With HSE06, we obtain for gallium(III) selenide [I4₁md] ((001)-plane biaxial strain: -1.2%) a computed band gap E_g of 2.8 eV. In the lab, unstrained Ga2Se3 (phase not stated) shows a band gap of 1.9 eV.
With r2SCAN, we obtain for Hf3TiP4 [P3m1] (at 2.5 GPa) a computed band gap E_g of 0.0 eV.
Calculations on CaAlSb (calcium aluminum antimonide) [I4/mmm] (lattice fixed to that of CaMgSb) with LDA yield a computed band gap E_g of 0.0 eV.
With evGW0@r2SCAN, we obtain for Mg₂PtO₄ (magnesium platinum oxide) [Cmmm] a computed minimum direct band gap of 4.541 eV.
With LDA, we obtain for Sn₅GeSi₃C [Cm] a density of states N(E) averaged over approximately E_F ± 0.2 eV of 0.045 states/eV per atom.
With PBEsol, we obtain for Sr₂Ra₄Se₃S₃ [C2] a formation energy of -2.0 eV/atom.
Calculations on Zr₄GaSi (zirconium gallium silicide) [I422] with r2SCAN yield a basal-plane resistivity due to electron-phonon scattering at 300 K of 39.52 μΩ·cm, a phonon-limited resistivity along the c axis at 300 K of 19.81 μΩ·cm, a λ_ep of 0.391 and an electronic mean free path ℓ at 300 K of 4.626 nm.
With PBEsol, we obtain for Na2CdGeSe3S [Cm] a harmonic average of the effective mass of holes over crystal directions of 0.785 mₑ, a Hill shear modulus of 12.19 GPa, a Hill Young's modulus E_H of 32.05 GPa, a maximum phonon frequency at Γ (simulation cell) of 358.4 cm^-1, a mixing energy relative to Na₂CdGeSe₄ and Na₂CdGeS₄ in the I4̄2m structure of 2.581 meV/atom and a ν_VRH of 0.315.